Calculated properties

* Nb2TaSe6 (C2/m): r2SCAN+rVV10 mean Bader basin volume (Ta) 13.2 Å³, mean Bader basin volume (Nb) 13.6 Å³, mean Bader basin volume (Se) 26.5 Å³
* Ga4LaSr (Immm): r²SCAN reflectance (450 nm) 47 %, reflectance (550 nm) 40 %, reflectance (633 nm) 45 %, reflectance (650 nm) 47 %
* K(H2SO4)(HSO4) (P21/c): r2SCAN shifted to the HSE06 gap refractive index at long wavelengths 1.51, electronic permittivity 2.27, refractive index at 589 nm 1.52, birefringence at long wavelengths 0.050, birefringence at 589 nm 0.052, Abbe number 88
* In2Mg3La (C2/m): r²SCAN permittivity at 633 nm (ε1) -8.1, permittivity at 633 nm (ε2) 29
* InPbAgCl6 (P-31c): r2SCAN+rVV10 band centre from the valence band top (filled shells, In 5s) -7.32 eV, electrons per atom (filled shells, In 5p) 1.4, electrons per atom (filled shells, Cl 3p) 5.5, band centre from the valence band top (filled shells, Cl 3p) -2.70 eV
* AlMg4Ca5 (P4/mmm): r²SCAN energy of formation -0.11 eV/atom
* Rh3Ca4H12 (Im-3m): r²SCAN field gradient Vzz (Ca) 2.35 ×10²¹ V/m², field gradient's asymmetry (Ca) 0.00, quadrupole coupling size (Ca) 2.32 MHz, highest NQR line (Ca) 0.497 MHz, field gradient Vzz (Rh) -4.64 ×10²¹ V/m², field gradient's asymmetry (Rh) 0.00
* Ag2Y2Si3 (Cmcm): r²SCAN energy of formation -0.57 eV/atom
* La2Pt2Au3 (C2/m): r²SCAN field gradient Vzz (La) 6.85 ×10²¹ V/m², field gradient's asymmetry (La) 0.70, quadrupole coupling size (La) 34.1 MHz, highest NQR line (La) 6.93 MHz
* PtIr2Hf (P4/mmm): r²SCAN (remark: metallic, and in good metals electrons carry most of the heat) bulk over shear modulus 1.67, longitudinal sound speed 5.04 km/s, transverse sound speed 2.90 km/s, mean sound speed 3.22 km/s, Debye temperature 385 K, minimum lattice thermal conductivity 0.97 W/(m K)
* C16H12Cl3NO4 (P1): r2SCAN+rVV10 electrons per atom (filled shells, N 2p) 1.9, band centre from the valence band top (filled shells, N 2p) -7.82 eV, electrons per atom (filled shells, Cl 3p) 5.1, band centre from the valence band top (filled shells, Cl 3p) -2.52 eV
* ZnPd3Hf2 (P4mm): r²SCAN states at Fermi level with spin-orbit coupling 0.37 per eV per atom
* Cr2InTlO8 (P-3m1): r²SCAN distance to the next valence band 0.01 eV
* Ga2IrSc (Cmcm): r²SCAN permittivity at 633 nm (ε1) -4.4, permittivity at 633 nm (ε2) 17
* MgNiRh2 (I-4m2): r²SCAN plasma frequency 3.51 eV, rms Fermi velocity 2.66 ×10⁵ m/s, resistivity times mean free path 12.2 ×10⁻¹⁶ Ω m², lowest plasma frequency 2.85 eV, highest plasma frequency 3.80 eV, resistivity times mean free path along best axis 10.5 ×10⁻¹⁶ Ω m²
* Zr4Pd2In5 (P2/m): r²SCAN hydrostatic bulk modulus 97.2 GPa
* PaMnCl6 (P-31m): r2SCAN+U+rVV10 sizes of spin moments (with spin-orbit coupling, Mn) 4.48 μB, sizes of spin moments (with spin-orbit coupling, Pa) 0.82 μB, net spin moment (with spin-orbit coupling) 4.06 μB per formula unit
* Ba2RuIrGe2 (P-4m2): r2SCAN+rVV10 shear modulus 23.7 GPa, Young's modulus 57.6 GPa, Poisson ratio 0.22, density 7.69 g/cm³, hydrostatic bulk modulus 18.4 GPa, universal anisotropy index 6.8
* Ge2VO6 (P21/c): r2SCAN+U electrons per atom (filled shells, Ge 4s) 0.5, band centre from the valence band top (filled shells, Ge 4s) -8.88 eV, electrons per atom (filled shells, Ge 4p) 0.9, band centre from the valence band top (filled shells, Ge 4p) -5.68 eV, electrons per atom (filled shells, V 3d) 2.9, band centre from the valence band top (filled shells, V 3d) -3.76 eV
* AlFe2Ge (P4/mmm): r²SCAN states at the Fermi level 0.73 per eV per atom
* NbV3Mo2 (P4/mmm): r²SCAN states at the Fermi level per eV per atom of its element (Nb 4d) 0.97, states at the Fermi level per eV per atom of its element (V 3d) 1.15, states at the Fermi level per eV per atom of its element (Mo 4d) 0.62
* InPt4Rh4 (I4/mmm): r²SCAN plasma frequency 5.08 eV, rms Fermi velocity 3.42 ×10⁵ m/s, resistivity times mean free path 7.31 ×10⁻¹⁶ Ω m², lowest plasma frequency 4.99 eV, highest plasma frequency 5.25 eV, resistivity times mean free path along best axis 7.14 ×10⁻¹⁶ Ω m²
* Ga6RhSr (P4/mmm): r²SCAN mean Bader basin volume (Sr) 18.9 Å³, mean Bader basin volume (Rh) 20.5 Å³, mean Bader basin volume (Ga) 18.9 Å³
* Ni5CeB2 (Immm): r²SCAN electrons per atom (filled shells, B 2p) 2.7, band centre from the Fermi level (filled shells, B 2p) -4.10 eV
* lithium tetrahydrogallate (LiGaH4) (Cmcm): r²SCAN hole mass (along a) 0.81 m_e, hole mass (along c) 1.3 m_e, hole mass (along b) 1.7 m_e
* BiAgSrTe3 (P21/m): r2SCAN+rVV10 calculated band gap 1.02 eV
* Ir2Y3Si4 (C2/m): r²SCAN mean interband ε2 from 800 to 2500 nm 29
* SnIrBa (P21/c): r²SCAN mean Bader basin volume (Ba) 28.7 Å³, mean Bader basin volume (Ir) 30.3 Å³, mean Bader basin volume (Sn) 30.0 Å³
* RhY5Te4 (I4/mmm): r2SCAN+rVV10 interband ε2 (0.5 eV) 22, interband ε2 (0.75 eV) 16, interband ε2 (1 eV) 12, interband ε2 (1.25 eV) 5.9, interband ε2 (1.5 eV) 4.6, interband ε2 (2 eV) 4.4
* Y4Rh3Ga16 (P4/mmm): r²SCAN volume 17.9 Å³/atom
* BaLa2Co3O9 (P-3): r2SCAN+U mean Bader basin volume (Ba) 19.4 Å³, mean Bader basin volume (La) 17.2 Å³, mean Bader basin volume (Co) 7.1 Å³, mean Bader basin volume (O) 11.0 Å³
* Cu(C3H4O3N)2·2H2O (P-1): r2SCAN+rVV10 site moments (N) 0.05 μB, site moments (Cu) 0.68 μB